Calculated properties

| crystal | symmetry | system | theory | result | measured |
|---|---|---|---|---|---|
| WTeSe | C2/m | - | optB86b-vdW | formation energy -0.2 eV/atom | - |
| Zr4Cu7Al4 | I-42m, tetragonal | - | DFT-r2SCAN | volume 16 Å³/atom | - |
| TiV2C | P4/nmm, tetragonal | - | r2SCAN+rVV10 | density 5.60 g/cm³; cohesive energy 6.11 eV/atom; states at Fermi level 0.91 per eV per atom | - |
| B33 ZrAl | - | (130) face | DFT-r2SCAN | surface energy 1.9 J/m2 | - |
| defect structure 833561 in GaN (Δn_Si = +1, Δn_Ga = −2, q = −2) | - | - | Our DFT code (PBEsol) | energy from the start 0.79 eV | - |
| Hf3Os | Pm-3m, cubic | - | DFT-PBE | density 15.28 g/cm³; energy above competing phases 315 meV/atom; cohesive energy 6.93 eV/atom; states at Fermi level 1.34 per eV per atom | - |
| 1T-ZrTe2 | P-3m1 | - | r2SCAN+D4 | volume 32 Å³/atom | - |
| TlBi2Cl7 | P-1, triclinic | - | r2SCAN+rVV10 | volume 28 Å³/atom | - |
| delafossite CuScO2 | R-3m, rhombohedral | (01-12) face | DD-RSH-CAM, with the vacuum from r2SCAN | ionisation energy by DD-RSH-CAM 6.00 eV; electron affinity by DD-RSH-CAM 1.35 eV | - |
| LiCoO2 | Fd-3m, cubic | - | DFT-r2SCAN | magnetic moment 0.0 μB/atom | - |
| LaPtAgSn2 | P4/nmm, tetragonal | - | DFT-r2SCAN | formation energy -0.8 eV/atom | - |
| PdAu2TiO6 | C2/m, monoclinic | - | DFT-HSE06 | computed band gap 1.4 eV | - |
| NaErCl4 | P2/c, monoclinic | - | DFT-r2SCAN | volume 27 Å³/atom | - |
| Ca center in 10-nm-thick Ga22In14N36 | - | - | VASP (PBE+U) | level above the valence edge 0.4730 eV; barrier to electron capture 0.647 eV; log10 of the SRH lifetime -3.96 s; log10 of the internal quantum efficiency at 10 A/cm² 1.91 % | - |
| Sr2RhIr3 | R-3m, rhombohedral | - | DFT-r2SCAN | volume 19 Å³/atom | - |
| zinc blende AlP | - | (110) face | r2SCAN+rVV10 | ionization potential 6.0 eV | - |
| TlI | I4/mmm, tetragonal | (001) face | r2SCAN+rVV10 | semilocal ionisation energy 5.60 eV; semilocal electron affinity 3.25 eV | TlI (Cmcm): ionisation energy 5.6 eV (p-type), electron affinity 3 eV (p-type) |
| NdMgSn | Pnma | - | DFT-r2SCAN | density 5.88 g/cm³; energy above competing phases 26 meV/atom; states at Fermi level 0.45 per eV per atom | - |
| YZrSb | I4/mmm | - | r2SCAN+rVV10 | magnetic moment 0.1 μB/atom | - |
| CaVO3(OH) | P1, triclinic | - | DFT-r2SCAN | formation energy -2.6 eV/atom | - |
| RbSbF6 | R-3, rhombohedral | - | DFT-r2SCAN | formation energy -2.8 eV/atom | - |
| WSiO5 | P321, trigonal | (0001) face | r2SCAN+rVV10 | surface energy 0.8 J/m2 | - |
| Th2N2ICl | P4mm, tetragonal | - | r2SCAN+rVV10 | volume 22 Å³/atom | - |
| ScOF | Fdd2, orthorhombic | - | DFT-r2SCAN | density 3.89 g/cm³; cohesive energy 6.64 eV/atom | - |